We ran ωB97M-V//r²SCAN+rVV10 on the reaction O-SiPh(OMe)2* + H2O + H2O → O-SiPh(OH)(OMe)* + MeOH + H2O (co-reactant's ligand exchange; following O-H* + SiPh(OMe)3 → O-SiPh(OMe)2* + MeOH; the grafted Si is bonded to one O of the surface) on low-cristobalite SiO₂(101) with 4.9 single silanol groups per square nanometre (lateral cell area of 1.63 nm²) (remark: r2SCAN+rVV10 missed its lab check on barriers; a higher saddle may lie on the way) and found that its activation barrier, largest rise from a minimum to a saddle is 1.25 eV, its apparent barrier referenced to separated reactants is -0.01 eV and its reverse barrier (largest rise from a minimum to a saddle) is 1.01 eV.